At the HSE06 level, NbTlBa2O6 (space group Fm-3m, No. 225) shows a computed bandgap energy of 3.82 eV. At the PBEsol level, PdTi5 (space group Cmmm, No. 65) (under uniaxial strain of +2% in the [100] direction) shows a volume per atom of 16.0 A^3/atom. At the PBEsol level, AuGaSSe (space group I212121) (on the lattice of AgGaSSe) shows a lowest zone-center optical phonon frequency (negative if imaginary) of -36.20 cm⁻¹. At the optB88-vdW level, Ti2HfS6 (space group R-3, No. 148) (in the HfZr2S6 lattice) (remark: doubtful: the cells may differ in a second way, such as a distortion that only some of them made, so their differences needn't come from the stated change; without LO-TO splitting) shows a highest Γ-point phonon frequency of 321 cm⁻¹. At the r2SCAN level, Ag3NbSe3Te (space group R3m) shows a hole effective mass (harmonic mean over directions) of 0.596 m₀. According to HSE06, Al2Ni5La (space group I4/mmm, No. 139) has an E_form of -0.42 eV per atom. At the PBEsol level, InGa2AlSb4 (space group R3m) shows a volume per atom of 30.2 A^3/atom. At the MACE-MPA-0 (machine-learned potential) level, Sn2NiBaGe (space group I4mm, No. 107) shows a modulus of rigidity (Hill average) of 29.70 GPa, a VRH-averaged elastic modulus E of 76.31 GPa, a stiffness matrix element C11 of 100.2 GPa, a stiffness matrix element C12 of 37.20 GPa, a stiffness matrix element C13 of 39.94 GPa and a stiffness matrix element C33 of 97.10 GPa. At the rVV10 level, BiLu2SbO6 (space group R3, No. 146) shows a conduction-band effective mass of 0.80 m₀. According to PBEsol, cubic ZrMnF6 (+1% equibiaxial strain in (001), other strain components zero) has a lowest zone-center optical phonon frequency (negative if imaginary) of 45.25 cm⁻¹. At the HSE12 level, MgCd3SeSTe2 (space group Pm) shows a K_0 of 47 GPa. According to r2SCAN, fluorite-type CoSi2 (space group Fm-3m) (+2% biaxial strain in the (111) plane) has a basal-plane resistivity due to electron-phonon scattering at 300 K of 10.31 μΩ-cm, a phonon-limited resistivity along the c axis at 300 K of 10.20 μΩ-cm, an e-ph coupling constant of 0.424 and an electronic mean free path ℓ at 300 K of 9.844 nm. As measured, unstrained CoSi2 (Fm-3m) has a resistivity of 15 μΩ cm (single crystal, 298 K, high residual resistivity from defects). According to r²SCAN+D3(BJ), TiZrHfTe3S3 (space group P1, No. 1) has an average distance d_avg from Te to the 3 nearest atoms of 2.864 Å. At the PBEsol level, ScY3S4 (space group Pm-3m, No. 221) shows an E_form of -2.10 eV per atom. According to rVV10, ScZnAlO4 (space group R3m) (-1.2% uniaxial strain along [0001]) has a total energy per atom referenced to zero strain of 1.095 meV/atom and a longitudinal stress in uniaxial tension (+) or compression (−) of -2.571 GPa. At the PBEsol level, Ruddlesden-Popper Fe2Sr3O6 (remark: not the ground state; without LO-TO splitting) shows a highest Γ-point phonon frequency of 561 cm⁻¹. At the TPSS level, Al3BN2P2 (space group P-4m2) (remark: doubtful) shows a hole effective mass (harmonic mean over directions) of 0.448 m₀. According to PBEsol, Y2ZrZn (space group P4mm) has a Debye temperature from elastic constants of 263.2 K. According to HSE06, CuRhAg4 (space group I422, No. 97) has a volume per atom of 17.0 A^3/atom. According to r²SCAN+D3(BJ), Y2S2BrI (space group Pmm2, No. 25) has a density of 3.915 g/cc, a mean NN distance of 2.781 Å, a length of lattice vector a of 4.116 Å, a unit-cell edge length b of 5.348 Å, a unit-cell edge length c of 8.646 Å and an average distance from the Y site to its 6 nearest neighbors of 2.790 Å. At the PBEsol+DMFT level, LaMn2Ge2N (space group Cmmm) (-2% biaxial strain in the (001) plane) shows a computed bandgap energy of 0.00 eV. According to PBEsol+DMFT, AuNbTi (space group P-3m1, No. 164) has a largest long-lived d-shell local moment in the paramagnetic state of 0.159 Bohr magnetons, a largest instantaneous d-shell magnetic moment of 1.746 Bohr magnetons and a quasiparticle mass renormalization of 1.155. According to r2SCAN, GaCuSTe (space group I212121, No. 24) has a volume per atom of 22.7 A^3/atom. According to GW (G0W0@HSE06), SnSi3 (space group R3m, No. 160) ((0001)-plane biaxial strain: -0.8%) has a computed bandgap energy of 0.71 eV.